DFT results

formula  space group  functional  volume per atom [Å³ per atom]
tetragonal TaTiHf$_2$N$_4$  I$\bar{4}$m2, #119  RPBE  11.2